## IrCo3Si4 in R3, silicon-site antimony (SbSi) (next to 6 Co, 1 Ir and 6 Si), 1 in every 16 substituted
GGA-PBE results
energy of substitution: 2.35 eV

## Bi3LaSe4 in Pm-3m
GGA-PBE results
volume per atom: 29.8 Å^3/atom

## ordered In0.5Sc0.5N in Pna2_1, (0 1 0) facet, thickness t = 10.6 Å
RPBE results
remark: doubtful: it includes the strain energy of another functional's geometry
E_surf: 1.32 J m-2

## Au2Rb2IBr5 in P1
GGA-PBE results
effective mass of electrons: 0.14 m_e

## PbMgO3 in R3c, (11-20) facet, thickness t = 8.1 Å
GGA-PBEsol results
ionisation energy: 6.89 eV

## PbTaSe2 in P-6m2, (11-20) facet, thickness t = 5.2 Å
GGA-PBEsol results
remark: doubtful
electronic DOS in a window of about ±0.2 eV centered on the Fermi energy: 0.648 states/eV per atom

## Sn2Ge4Se3Te3 in Cm, Sb substituting for Te (site 2 of 2), 16.7% Sb
GGA-PBEsol results
lattice parameter a: 7.095 Å
cell length b: 12.42 Å
lattice parameter c: 7.339 Å
avg. dopant–NN distance (6 neighbors): 2.926 Å
relative change in volume per atom: -1.207 %

## anatase-type SnO2
MACE-MPA-0 (machine-learned potential) results
modulus of rigidity (Hill average): 42.36 GPa
aggregate Young's modulus Y (VRH): 113.7 GPa
stiffness matrix element C11: 234.4 GPa
stiffness matrix element C12: 53.20 GPa
stiffness matrix element C13: 88.74 GPa
stiffness matrix element C33: 155.6 GPa
lab value: SnO2 (P42/mnm): shear modulus = 98 GPa (polycrystal, 293 K), Young's modulus = 263 GPa (298 K)